Calculated properties

Within PBE+D3, the monoclinic NaBiO₂ (001) surface [C2/c, #15] (9.6 Å slab) is found to have a theoretical electronic band gap of 1.93 eV.
the orthorhombic ordered Ge₀.₅Si₀.₅O₂ (110) surface [C222₁, #20] (15.2 Å slab) was studied in HSE, where its theoretical electronic band gap equals 5.81 eV.
CuPt-ordered Ga2PAs [R3m] was studied in PBE0@PBE, where its theoretical electronic band gap equals 2.48 eV. As measured, GaP0.5As0.5 (alloy, F-43m) has a band gap of 2.05 eV.
the orthorhombic LiNO₂ (100) surface [Imm2, #44] (9.9 Å slab) was studied in GGA-PBE, where its theoretical electronic band gap equals 2.59 eV.
Within HSE, hexagonal WS₂ [P6₃/mmc, #194] is found to have a theoretical electronic band gap of 1.43 eV. Measurements on WS2 (P63/mmc) find a band gap of 1.35 eV (indirect, bulk).
cubic NaI [F4̄3m, #216] was studied in RPBE, where its theoretical electronic band gap equals 4.02 eV. As measured, NaI (Fm-3m) has a band gap of 5.9 eV (300 K, Tl-activated scintillator).
the CsCl-type TiFe (110) surface (10.3 Å slab) was studied in r²SCAN (remark: doubtful), where its theoretical electronic band gap equals 0.00 eV. When bulk TiFe (CsCl type, Pm-3m) is measured, the band gap is 0 eV (a metal, no gap).
Within HSE06@PBE, a two-dimensional crystal of monoclinic Ga₃Se₂S [Cm, #8] (layer count 2) is found to have a theoretical electronic band gap of 2.42 eV.
Within HSE06+D3(BJ), the wurtzite CdSe (101̄0) surface (7.6 Å slab) is found to have a theoretical electronic band gap of 2.19 eV. In the lab, bulk CdSe (α, P63mc) shows a band gap of 1.74 eV (298 K).
tetragonal Na₂CdSnS₄ [I4̄2m, #121] was studied in GGA-PBE, where its theoretical electronic band gap equals 2.04 eV.
Within GGA-PBEsol, the monoclinic Ta₂TiC₃ (100) surface [C2/m, #12] (19.8 Å slab) is found to have a theoretical electronic band gap of 0.00 eV.
the monoclinic Cd₂Hg₃Se₂Te₃ (010) surface [Cm, #8] (6.9 Å slab) was studied in HSEsol, where its theoretical electronic band gap equals 1.66 eV.